Simulation summary

1. I substituting for S in free-standing monolayer 1T-SnS2: rev-vdW-DF2 most stable charge with Fermi level in mid gap 1 e
2. Sr/Ti co-substituted wurtzite AlN with cation-site fractions of 25% Sr and 25% Ti, cell and ions relaxed to zero stress, single Al24Sr12Ti12N48 SQS cell: DFT (PBEsol) (remark: the same calculation in r2SCAN+rVV10 missed its lab check) optical permittivity perpendicular to c 6.32, optical permittivity along c 6.37
3. ferroelectric orthorhombic hafnium oxide, Cr interstitial defect (Cr_{i}): hybrid DFT (HSE06) (remark: a lower state may be missing; less sure for a partly filled d or f shell; a charge may not be stable; an unsure finite-size correction; the carriers may be the host's own; the host's gap may be too narrow; this method missed its lab check) transition level above valence band (+5/+4) 0.00 eV, transition level below conduction band (+5/+4) 6.07 eV
4. elementary step Ir(C2H4)(CO)3* + * → Ir(CO)3* + C2H4* on Ir(111): harmonic transition-state theory on rev-vdW-DF2 (remark: this method missed its lab check on barriers; a ligand is bound by another atom than usual; an earlier saddle may be higher) log10 of the forward rate constant in s⁻¹ (200 °C) 3.6, log10 of the forward rate constant in s⁻¹ (300 °C) 5.4, log10 of the forward rate constant in s⁻¹ (400 °C) 6.7
5. 3C-silicon carbide in F-43m, #216, substitutional Ni on the Si site (Ni_{Si}), net charge: -1, unpaired electrons: 3, free-carrier scattering omitted: r2SCAN + T-matrix and Boltzmann transport (remark: this method missed its lab check on dopants that give free carriers; the defect's scattering is probably a little low; leaves out scattering by the defect's spin or reorientation; may not be converged in the phonon mesh) threshold defect concentration (lowering the lattice thermal conductivity at 300 K by 10%) 4.6e+18 cm⁻³, threshold defect concentration (lowering the lattice thermal conductivity at 300 K by 50%) 1.1e+20 cm⁻³
6. orthorhombic HfSi (hafnium monosilicide) in Pnma, #62, 0.2 atomic percent excess silicon: PBEsol + dilute-defect thermodynamics (remark: the same calculation in r2SCAN missed its lab check on diffusion in compounds; a lower path may exist) effective activation energy at 300 °C of diffusion by the Hf vacancy, formation plus migration (along a) 4.92 eV, effective activation energy at 300 °C of diffusion by the Si antisite-vacancy pair, formation plus migration (along a) 4.55 eV, effective activation energy at 300 °C of diffusion by the divacancy, formation plus migration (along a) 6.17 eV, effective activation energy at 300 °C of diffusion by the Hf interstitial, formation plus migration (along a) 10.99 eV
7. HBr adsorbed on α-cristobalite SiO2(101) with 4.9 F per nm², intact molecule, surface coverage 0.61 nm^-2: HSE06-D3//r2SCAN+rVV10 (remark: not checked against measurements) adsorption energy (negative if bound) -0.25 eV
8. wurtzite Al0.75Sc0.25N with B on 8.33% of the cation sites, (0001) film at -1% biaxial strain, one quasi-random Al32Sc12B4N48 cell: DFT (PBEsol) (remark: the same calculation in r2SCAN+rVV10 missed its lab check) optical permittivity perpendicular to c 5.34, optical permittivity along c 5.57